DFT results

compound	space group	theory	result
Al3CaEuO7	P21	r²SCAN	⟨q_Bader⟩(Ca) 1.65 e; ⟨q_Bader⟩(Eu) 2.16 e; ⟨q_Bader⟩(Al) 2.55 e; ⟨q_Bader⟩(O) -1.64 e
AsGe2Te4	C2/m	r²SCAN+rVV10	⟨q_Bader⟩(Ge) 0.42 e; ⟨q_Bader⟩(As) 0.17 e; ⟨q_Bader⟩(Te) -0.25 e
Li2AlB5O10	P21/c	r²SCAN	⟨q_Bader⟩(Li) 0.91 e; ⟨q_Bader⟩(Al) 2.59 e; ⟨q_Bader⟩(B) 2.43 e; ⟨q_Bader⟩(O) -1.66 e
Hg2SSe2Tl2	P-1	r²SCAN+rVV10	⟨q_Bader⟩(Tl) 0.59 e; ⟨q_Bader⟩(Hg) 0.41 e; ⟨q_Bader⟩(Se) -0.58 e; ⟨q_Bader⟩(S) -0.83 e
S4Sr3Y	Cmmm	r²SCAN+rVV10	⟨q_Bader⟩(Sr) 1.45 e; ⟨q_Bader⟩(Y) 1.90 e; ⟨q_Bader⟩(S) -1.57 e
C3Mn2Sc4Zn3	C2/c	r²SCAN	⟨q_Bader⟩(Sc) 1.62 e; ⟨q_Bader⟩(Mn) 0.74 e; ⟨q_Bader⟩(Zn) -0.76 e; ⟨q_Bader⟩(C) -1.89 e
CoFeHf2In2Ir2	P-4m2	r²SCAN	⟨q_Bader⟩(Hf) 1.64 e; ⟨q_Bader⟩(Fe) -0.13 e; ⟨q_Bader⟩(Co) -0.28 e; ⟨q_Bader⟩(Ir) -1.81 e; ⟨q_Bader⟩(In) 0.38 e
Pb3SiZr5	P63/mcm	r²SCAN	⟨q_Bader⟩(Zr) 1.18 e; ⟨q_Bader⟩(Pb) -1.47 e; ⟨q_Bader⟩(Si) -1.48 e
CrIr	Cmmm	r²SCAN	⟨q_Bader⟩(Cr) 0.98 e; ⟨q_Bader⟩(Ir) -0.98 e
Co5Sc	F-43m	r²SCAN	⟨q_Bader⟩(Sc) 1.55 e; ⟨q_Bader⟩(Co) -0.31 e
C20H34N2NiO10	P-1	r²SCAN+rVV10	⟨q_Bader⟩(N) -1.08 e; ⟨q_Bader⟩(H) 0.15 e; ⟨q_Bader⟩(Ni) 1.26 e; ⟨q_Bader⟩(C) 0.40 e; ⟨q_Bader⟩(O) -1.22 e
Al2Sn2Sr3	Immm	r²SCAN	⟨q_Bader⟩(Sr) 1.35 e; ⟨q_Bader⟩(Sn) -2.11 e